{"compound": "tetragonal zircon BiVO4", "space_group": "I41/amd, tetragonal", "method": "r²SCAN", "static permittivity behind the polarons": 50.8}